First-principles data

formula & symmetry & system & method & result \\
\hline
Nb5Si2 & P4/mbm, #127 & - & r²SCAN & density 7.39 g/cm³; energy above competing phases 57 meV/atom; cohesive energy 6.43 eV/atom; states at Fermi level 0.56 per eV per atom \\
Ba2CuO2(BO3) & C2/m, #12 & - & r²SCAN & density 4.92 g/cm³; energy above competing phases 34 meV/atom; cohesive energy 5.53 eV/atom \\
Al3VO7 & C2, #5 & - & r²SCAN & density 3.80 g/cm³; energy above competing phases 50 meV/atom; cohesive energy 6.22 eV/atom \\
Ti3BO & Pnma, #62 & (001) surface & r²SCAN & work function 3.3 eV \\
NbMn6AlC2 & Fm-3m, #225 & double counting: fixed, bands: pbesol, kelvin: 600 & PBEsol+DMFT at 600 K with a fixed double counting, paramagnetic & paramagnet's gap by DMFT 0.0 eV; mass enhancement by DMFT 3.19; electronic heat capacity coefficient γ by DMFT, per formula unit 108.2 mJ/(mol K²); paramagnet's largest lasting local moment along one axis by DMFT 1.56 μB; largest instantaneous local moment along one axis by DMFT 2.47 μB \\
LuPtAu & P-62m, #189 & - & r²SCAN & bulk modulus 133 GPa \\
Mn(O2)(OH)2·4H2O & C2/c, #15 & - & HSE06+D3 & theoretical least direct gap 3.04 eV; density 1.95 g/cm³ \\
Li2SiTeO6 & R3, #146 & - & r²SCAN & shear modulus 47 GPa; Young's modulus 122 GPa \\